Simulation summary

According to r2SCAN on r2SCAN+rVV10 geometries, a surface Zr atom (bonded to 6 O, and to Cl of the adsorbate; 1.1 Å below the adsorbate-free surface's top heavy atom; one of 2 alike) beside intact adsorbed SiHCl3 on clean m-ZrO2(-111) (adsorbate coverage of 0.75 per nm²) (remark: at best metastable, as a reacted form is lower) has a Bader charge on Zr in the ground state of 2.63 e, an atoms-in-molecules (AIM) charge on Zr with the core vacancy present and its charge counted of 2.68 e and a range (max − min) of Zr 3d5/2 shifts over like atoms in the initial-state approximation of 0.25 eV.